Computed values

According to DFT-r2SCAN, Np-237 Mossbauer data on orthorhombic LiCdNp2O8 in Cmm2, No. 35 has a mean isomer shift against NpAl2 of -64 mm/s. According to DFT-r2SCAN, hexagonal La2Rh6As3 in P-62m, No. 189 has a mean Bader charge (La) of 1.58 e, a mean Bader charge (Rh) of -0.33 e and a mean Bader charge (As) of -0.39 e.